DFT results

When the Si_Zn–V_Zn pair in wurtzite zinc monoxide (charge +1, spin 1/2, about C1 symmetry, nucleus: Zn with 4 O at 1.94 to 2.00 Å, 2.0 Å from the atom with the most spin, the higher in isotropic coupling's size of 2 such) is calculated with HSE06 (remark: the isotropic part lacks core polarization), the isotropic ⁶⁷Zn hyperfine coupling a is -19.2 MHz and the axial ⁶⁷Zn hyperfine coupling b (A∥ = a + 2b) is -1.83 MHz.
When the Sn_Ga–O_i pair in indium gallium zinc oxide (space group P2/m, #10) (Ga and Zn ordered in rows, charge 0, spin 1/2, about C1 symmetry, nucleus: Zn with 5 O at 1.94 to 2.14 Å, 2.14 Å from the atom with the most spin, mean of 2 alike) is calculated with PBEsol on HSE06 geometries (remark: this charge is never the stable one; the isotropic part lacks core polarization), the isotropic ⁶⁷Zn hyperfine coupling a is -15.0 MHz and the axial ⁶⁷Zn hyperfine coupling b (A∥ = a + 2b) is 0.92 MHz.